Simulation summary

second intermediate in the aqueous cleavage of the Si-N bond of Si(OSiH3)2(OH)-NHSiH3 (a cluster model of silicon oxynitride) by OH⁻, 3 further explicit waters, etchant at 1 mol/L, associative path; at this point: adduct; B3LYP-D4/C-PCM; interatomic distance r(Si-N) for the bond to the departing group 2.067 Å
bare Rh(111), surface Rh atom (bonded to 9 Rh, and to Br of the adsorbate; level with the adsorbate-free surface's top heavy atom; one of 3 alike) beside adsorbed atomic Br, coverage 1.01 per nm²; r2SCAN+rVV10; shortest Rh–Rh bond 2.62 Å; largest bonded Rh–Rh distance 2.77 Å; Rh–Br bond length to the adsorbate 2.53 Å
amorphous In-Ga-Zn oxide (In:Ga:Zn = 1:1:2), H atom (of a hydroxyl; nearest O at 0.998 and 1.76 Å; its O has Ga at 1.94 Å (which has 4 O), Zn at 2.05 Å (4 O), Zn at 2.21 Å (5 O)) at interstitial H (charge +1; as a hydroxyl; nearest metals Ga at 2.4 Å, Zn at 2.5 Å, Zn at 2.6 Å, Zn at 2.8 Å and Ga at 2.9 Å); DFT (r2SCAN) (remark: such values missed their lab check, which had only other elements; a learned potential made the glass); C_Q(²H) 0.199 MHz; electric field gradient asymmetry parameter 0.03
isolated system of one neutral nickel atom and one neutral indium atom, interaction energy as a fraction of the bare internuclear repulsion, lowest state identified; scalar-relativistic r2SCAN (remark: not checked against measurements); V(r)/[Z₁Z₂e²/(4πε₀r)] at a separation of 0.7 Å 0.0222; V(r)/[Z₁Z₂e²/(4πε₀r)] at a separation of 0.8 Å 0.0154; V(r)/[Z₁Z₂e²/(4πε₀r)] at a separation of 0.9 Å 0.0109; V(r)/[Z₁Z₂e²/(4πε₀r)] at a separation of 1 Å 0.00772; V(r)/[Z₁Z₂e²/(4πε₀r)] at a separation of 1.1 Å 0.00540; V(r)/[Z₁Z₂e²/(4πε₀r)] at a separation of 1.2 Å 0.00372
layered hexagonal AlN doped with 41.7 cat% Sc, held flat, pinned to the wurtzite polymorph's (0001) surface mesh, biaxial in-plane strain of +3%, cation disorder from a single Al28Sc20N48 SQS; DFT (PBEsol) (remark: not checked against measurements); a 3.418 Å; unit-cell edge c 4.343 Å
monoclinic ZrO2 (P21/c, monoclinic), Si_Zr, charge +1, spin 1/2, about C1 symmetry, nucleus: Si with 4 O at 1.62 to 1.70 Å, part of the defect, 3.35 Å from the atom with the most spin; hybrid DFT (HSE06); N↑ − N↓ in the atom's Voronoi cell -0.001 electrons
SiH4 on Br-covered, Si-terminated TiSi2(111) (C54 phase, Br coverage 8.8 nm⁻²), in-plane cell area 1.36 nm²; optB88-vdW//rev-vdW-DF2 (remark: the same calculation in rev-vdW-DF2 missed its lab check on clean surfaces; the surface itself rearranges; the layer rearranges into a lower form than its reference; the layer has a lower arrangement that the search missed; the search may have missed a lower arrangement of the layer; may include a further rebuilding of the surface; the layer is metastable); adsorption energy ΔE_ads (exothermic negative) -0.31 eV
rutile-type TiO2, (101) film strained 50% of the way to the lattice of RhO2, space group P21/c, the ideal rutile cell's axes; DFT (PBEsol) (remark: the same calculation in r2SCAN+rVV10 missed its lab check; r2SCAN+rVV10 missed a lab check of how strain shifts anatase's soft mode; undoped rutile TiO2 comes out much too soft); ω_soft (E ∥ a) 76 cm⁻¹; soft-mode frequency (E ∥ b) 111 cm⁻¹; soft phonon frequency for polarization along c 76 cm⁻¹; fraction of the a-axis ionic permittivity due to the soft mode 0.38; soft-mode share of the b-axis lattice permittivity 0.94; Δε_soft/ε_ion along c 0.84
one Bi atom on suspended single-layer 1H-MoS2 with a pair of neighbouring V_S in the upper face; HSE06+rVV10 on r2SCAN+rVV10 geometries (remark: not checked against measurements); through-sheet diffusion barrier from above, starting at the landing site 6.73 eV; ΔE‡ for upward passage through the sheet, relative to the landing site on the lower face 3.97 eV
gaseous Ir(iPr-amd)(CO), name: carbonyl(N,N'-diisopropylacetamidinato)iridium; ωB97M-V without VV10//ωB97X-D3(BJ); μ 4.58 D
CoSi2, (112) facet, CaF₂ structure, non-reconstructed, cut off-axis from (111), complete Si–Co–Si sandwich atop each terrace, step-edge termination with the next-to-lowest PBEsol energy midway between the Si-rich and Co-rich limits, fewest neighbors on Si (5), no excess of either element; RPBE on rescaled PBEsol geometries (remark: not checked against measurements); surface energy σ 1.72 J/m^2
one Nb atom on free-standing monolayer 1H-WS2 with two S vacancies, one in each face and as close as they can be; rev-vdW-DF2 on r2SCAN+rVV10 geometries (remark: the same calculation in r2SCAN+rVV10 missed its lab check); adsorption energy at the most stable site, relative to the isolated atom (positive = bound) 5.30 eV; ETS (through-sheet penetration, free atom = 0) -1.15 eV; energy of the most strongly bound site measured from the adatom state on the pristine sheet -2.88 eV; energy of the penetration transition state referenced to the adatom on the pristine sheet 1.27 eV
H_i in a-In-Zn-O (In:Zn = 1:1), 162-atom model no. 6; HSE06 (relaxed in HSE06) (remark: a learned potential made the glass; not checked against measurements; the RPA puts such levels lower in energy; the trap may ionise in a larger cell); CTL (+1/-1) depth from the CBM, most stable site at each charge -0.58 eV
electron-induced dipolar dissociation of gaseous YO(OH) into O⁻ and Y(OH)⁺; r2SCAN-D4//ωB97X-D3(BJ) (remark: not checked against measurements); thermochemical reaction threshold ΔE(0 K) 10.95 eV
otherwise H-covered Si(001)-2×1 with unrebonded SB steps, reaction SiH3* + H* → SiH2* + H2(g) (elimination from an adsorbed fragment; the group's H leaves with the other site's H) at two neighbouring atoms of a step's edge (Si-SiH3 and Si-H), 4.73 nm² cell; transition-state theory on rev-vdW-DF2//r2SCAN+rVV10 (remark: not checked against measurements); log10 k (k in s⁻¹) at 400 °C -4.5; log10 k (k in s⁻¹) at 600 °C -0.4; log10 k (k in s⁻¹) at 800 °C 2.1; log10 k (k in s⁻¹) at 1000 °C 3.9
gas-phase reaction e + SiCl2(PH3) → PH3⁺ + SiCl2 + 2e; PBE0-D3(BJ)//ωB97X-D3(BJ) (remark: not checked against measurements); thermochemical reaction threshold ΔE(0 K) 10.19 eV
gas-phase electron-impact dissociative ionization CFBrI + e⁻ → I⁺ + CFBr + 2e⁻; CCSD(T)//ωB97X-D3(BJ) (remark: not checked against measurements); thermochemical reaction threshold ΔE(0 K) 11.47 eV
amorphous Al2O3 with a surface fluorine density of 7.2 nm⁻², surface Al atom (bonded to 3 O and F, and to Cl of the adsorbate; 3.0 Å below the adsorbate-free surface's top heavy atom) beside intact adsorbed TiCl4, 0.90 nm⁻² coverage; r2SCAN on r2SCAN+rVV10 geometries (remark: one small patch, and a learned potential made the glass; the surface is metastable, as it has a lower form; partly dissociated, with a bond stretched by over 18%; a bond of the surface opens); Bader charge on Al in the ground state 2.49 e; net Bader charge of the core-ionized aluminum atom, core-hole charge included 2.90 e
glassy InGaZnO4, In atom (bonded to 5 O; to 6 O without the defect; 2.60 Å from the defect) at an O vacancy (charge +2; the missing O was bonded to 3 In and 1 Ga; nearest metals Ga at 2.2 Å, In at 2.2 Å, In at 2.3 Å, In at 2.6 Å and Ga at 3.4 Å); HSE06 on r2SCAN geometries (remark: such values missed their lab check, which had only other elements; a learned potential made the glass; the sign means little, as η is near 1); indium-115 quadrupolar coupling C_Q 308 MHz
RhHCl2* → RhCl2* + H* on Al/Rh-terminated RhAl(110); rev-vdW-DF2 (remark: this method missed its lab check); activation energy (Ea) relative to the adsorbed reactant state 0.28 eV
C2H6* → C2H5* + H* on Co/Si-terminated CoSi(100); harmonic transition-state theory on RPBE//rev-vdW-DF2; log10 of the reverse rate coefficient in s⁻¹ per surface site at 300 °C, for unit coverages of the reacting species 9.5; common logarithm of the reaction probability per molecule striking the surface from the gas at 300 °C -10.7
amorphous Rh20Al80, melt-quenched, atoms at rest; r2SCAN + Kubo-Greenwood on PBEsol geometries (remark: this method missed its lab check on glasses; a learned potential made the glass); residual electrical resistivity 137 μΩ cm
initially clean bixbyite In2O3(111) after adsorption of 0.6 HF/nm², surface area of 1.78 nm² per cell; r2SCAN+rVV10 (remark: from a provisional projection); ICOHP_avg,before of retained In–O back bonds for surface In that ends up bonded to 1 added F -3.83 eV; final-state average ICOHP of the unbroken back bonds to O of surface In atoms having 1 added F neighbors -3.47 eV
gaseous Ta(NtBu)Br2, name: dibromo(tert-butylimido)tantalum; binary-encounter-Bethe (BEB) theory on Hartree-Fock orbitals with an ωB97M-V threshold (remark: not checked against measurements; Hartree-Fock's electronic state may differ from DFT's); total ionisation cross section σ_ion for 70 eV electrons 24.1 Å²; total ionisation cross section σ_ion for 100 eV electrons 23.2 Å²; total ionisation cross section σ_ion for 200 eV electrons 18.1 Å²; total ionisation cross section σ_ion for 500 eV electrons 10.5 Å²; total ionisation cross section σ_ion for 1000 eV electrons 6.32 Å²
SiC (F-43m), recoiling C atom, bonded to 4 Si, 184-atom cell at 0 K, kicked along [0.75 0.4 1], 54° from pointing at a bonded neighbour, on a line that passes 1.0 Å from the C atom 2.9 Å ahead; r2SCAN molecular dynamics; maximum displacement of the primary knock-on atom after a recoil of 29.7 eV 5.98 Å
gas-phase reaction GaCl3(py) → GaCl3 + pyridine, py: pyridine; a collision-limit estimate on PBE0-D3(BJ) (remark: not checked against measurements); upper-bound log10 k(p→∞) at 200 °C, with k in s⁻¹ 2.0; upper-bound log10 k(p→∞) at 300 °C, with k in s⁻¹ 4.8; upper-bound log10 k(p→∞) at 400 °C, with k in s⁻¹ 6.7
reaction Ru(C6H6)(chd)(g) → Ru(s) + 17/2 C(s) + 7/2 CH4(g), chd: 1,3-cyclohexadiene; r2SCAN+rVV10//rev-vdW-DF2 (remark: this method missed its lab check, putting depositions too far uphill); ΔE_rxn (electronic) -5.57 eV; ΔG_rxn (200 °C, each gas at 1 bar) -7.17 eV; ΔG_rxn (300 °C, each gas at 1 bar) -7.47 eV; ΔG_rxn (400 °C, each gas at 1 bar) -7.75 eV
B4 ZnO, N_O, charge +1, spin 1, about C1 symmetry, nucleus: O with 4 Zn at 1.96 to 1.99 Å, 3.15 Å from the atom with the most spin; hybrid DFT (HSE06) (remark: this charge is never the stable one); ¹⁷O hyperfine coupling (Axx + Ayy + Azz)/3 -2.94 MHz; uniaxial hyperfine constant b of the oxygen-17 nucleus (A∥ = a + 2b) -3.58 MHz; ¹⁷O quadrupole coupling constant -0.81 MHz; asymmetry parameter η 0.36; N↑ − N↓ in the atom's Voronoi cell 0.038 electrons; PAW-sphere s spin population of the atom 0.001 electrons
(101) surface of α-cristobalite SiO2 with a single-silanol density of 4.9 nm⁻², surface O atom (bonded to H and Si, and to Hf of the adsorbate; 0.1 Å above the adsorbate-free surface's top heavy atom) beside the adsorbed product of the step O-Hf(NEt2)3* + H → O-Hf(NEt2)2(NEtCHMe)* + H2 (earlier: Hf(NEt2)4 binds at O-H and loses NEt2 as HNEt2), 0.61 nm⁻² coverage; r2SCAN+rVV10 (remark: the product may have lower forms); O–H bond length 0.99 Å; O–Si bond length 1.64 Å; O–Hf bond length to the adsorbate 2.43 Å
t-ZrO2:Sr (P42/nmc) with 6.25% Sr on the cation sublattice and 3.12% charge-compensating V_O on the O sublattice, fully relaxed, single Zr30Sr2O62 SQS; DFT (r2SCAN) (remark: not checked against measurements); one third of the trace of the optical dielectric tensor 4.96
an extra Sn atom in amorphous AlN, charge +2, Fermi level at mid-gap, mean over cells' lowest sites; DFT (r2SCAN) (remark: not checked against measurements; a learned potential made the glass; the glass settled further in some cells); E_sol (ref. bulk Sn) 2.99 eV; dissolution energy with respect to a free Sn atom -0.14 eV
gaseous TiClBr2, name: dibromochlorotitanium; ωB97M-V without VV10//ωB97X-D3(BJ); μ 0.03 D